crystal; symmetry; system; theory; remark; result; experiment
TaNb2Cr2Mo; Cmmm; -2.4% biaxial strain in the (010) plane; LDA; -; volume 14.4 Å^3/atom; -
CaSc2Pd3; P4/mmm; -; HSE06; -; volume 19.5 Å^3/atom; -
monoclinic Zn₂Si₂PAs₃; C2; (001) in-plane biaxial strain of +3%, no out-of-plane cell relaxation; r2SCAN; -; "elastic strain energy 21.37 meV/atom; mean in-plane stress (negative in compression) 5.136 GPa"; -
hexagonal Ti₂Si; P6₃/mmc; -; MS1; -; volume 15.1 Å^3/atom; -
Hf2Ti2CN3; Cmmm; -; HSE06; -; average DOS within approximately ±0.2 eV of the Fermi level 0.301 states/eV per atom; -
rhombohedral PbCdSSe; R3m; -; LDA; -; lowest zone-centre optic mode frequency (negative when imaginary) -26.90 1/cm; -
tetragonal PtBa₃O₄; I4/mmm; -; rSCAN; doubtful: it includes the strain energy of another functional's geometry; E_form -2.22 eV per atom; -
rhombohedral IrTlS₂; R3̄m; -; r2SCAN; -; average DOS within approximately ±0.2 eV of the Fermi level 0.128 states/eV per atom; -
triclinic GaAlZn₂Ag₂Te₆; P1; -; r2SCAN+D4; -; volume 29.6 Å^3/atom; -
tetragonal VZrTi₂Ge₂; P4̄m2; -; PBEsol+DMFT; -; "largest persistent d-electron local moment in the paramagnet 0.490 μB; maximum instantaneous local moment of a d shell 1.966 μB; QP mass enhancement 1.309"; -
KCaSb; P63/mmc; on the lattice of KSrSb; LDA; -; calculated minimum direct energy gap 0.384 eV; -
monoclinic Al₃GaP₃Sb; Cm; -; PBEsol; doubtful: the gap is so narrow that the bands may be inverted; average electron effective mass 0.16 m0; -
cubic MgTe; F4̄3m; +2% strain along the [001] axis, no transverse cell relaxation; PBEsol; without LO-TO splitting; ω_max(Γ) 233 1/cm; unstrained MgTe (phase not stated): zone-centre TO phonon 235 cm⁻¹ (300 K, Raman spectroscopy)
trigonal Co₉TiTa₂; P3̄m1; -3% (0001) biaxial strain; r2SCAN; -; volume 11.0 Å^3/atom; -
orthorhombic Ag₂Pt₅Pd; Immm; -1.6% axial strain in the [001] direction; PET-OMat-S (machine-learned potential); -; volume 15.9 Å^3/atom; -
cubic K₃TeO₄Cl; P4̄3m; -; HSE06+BSE; -; "binding energy of the lowest zero-momentum exciton 2.929 eV; optical gap (lowest bright exciton) 3.297 eV"; -
monoclinic NbHfSi₂O₇; C2; -; r2SCAN; -; volume 11.8 Å^3/atom; -
rhombohedral Sn₃AsO₄F₃; R3; -; SevenNet-l3i5 (machine-learned potential); without LO-TO splitting; ω_max(Γ) 772 1/cm; -
cubic MgO₂; -; -1.5% axial strain in the [001] direction; HSE06; -; "volumetric mass density 3.338 g/cc; average nearest-neighbor distance 1.658 angstrom; shortest Mg–X distance (X in the first shell) 2.059 angstrom; longest Mg bond length in the first coordination shell 2.086 angstrom; average transverse strain 0.358 %"; unstrained MgO2 (Pa-3): density 3.3 g/cm³
1T-TiTe2; P-3m1; -; rVV10; without LO-TO splitting; ω_max(Γ) 250 1/cm; -
tetragonal Pd₄GeSi; P4mm; -; PBEsol; -; calculated E_gap 0.00 eV; -
cubic MnPb₂TeO₆; Fm3̄m; -; vdW-DF2; "not the ground state; doubtful"; E_form -1.43 eV per atom; -
tetragonal AgAuSc; P4/mmm; -; N12; -; volume 18.1 Å^3/atom; -
rhombohedral SnCdAsSb; R3m; -; HSE12; -; lowest zone-centre optic mode frequency (negative when imaginary) 40.54 1/cm; -
monoclinic B₂S₂Te₉; C2; -; HSE06+D3(BJ); without LO-TO splitting; ω_max(Γ) 576 1/cm; -
orthorhombic Ni₂LaCaSi₄; Amm2; +1% (100) biaxial strain; HSE06; -; volume 17.5 Å^3/atom; -
monoclinic Ca₆SeTeS₄; C2; -; r2SCAN; -; "harmonic mean of the directional hole effective masses 0.513 m0; frequency of the highest optical mode at Γ in the computed cell 270.6 1/cm; mixing energy relative to Ca₆SeTe₅ and Ca₆SeS₅ in the C2/m structure 33.18 meV/atom"; -
rhombohedral MoV₂TaO₆; R3; at 7.5 gigapascals; PBEsol+DMFT; -; "largest persistent d-electron local moment in the paramagnet 2.644 μB; maximum instantaneous local moment of a d shell 2.813 μB"; -
SiS2; P3221; -; LDA; -; static dielectric constant κ 9.7; -
CuNbAl2; P4/mmm; -; r2SCAN; -; "volumetric mass density 5.917 g/cc; average nearest-neighbor distance 2.731 angstrom; lattice constant a 3.963 angstrom; cell parameter along the c axis 3.759 angstrom; average distance from the Cu site to its 12 nearest neighbors 2.755 angstrom"; -
wurtzite CdS; -; +1% axial strain in the [0001] direction; DD-r2SCANH; -; calculated E_gap 2.52 eV; unstrained CdS (P63mc): band gap 2.4 eV (bulk)
tetragonal WCaO₄; -; +1% axial strain in the [001] direction; HSE06; -; calculated E_gap 5.83 eV; -